DFT results

r2SCAN meta-GGA gives Zr3RuZn2 intermetallic (P4/mmm) (remark: metallic, and in good metals electrons carry most of the heat) a Pugh ratio (K/G) of 2.33, a vl of 5.23 km/s, a transverse wave speed cT of 2.73 km/s, a Debye-averaged speed of sound of 3.05 km/s, a Debye temperature TD of 347 K and a minimum lattice thermal conductivity κ_min of 0.87 W/(m·K).

r2SCAN meta-GGA predicts that Ba2(C3O3N3)(OCN) (P-1) has a Pugh ratio (K/G) of 2.36, a vl of 4.40 km/s, a transverse wave speed cT of 2.29 km/s, a Debye-averaged speed of sound of 2.56 km/s, a Debye temperature TD of 318 K and a minimum lattice thermal conductivity κ_min of 0.87 W/(m·K).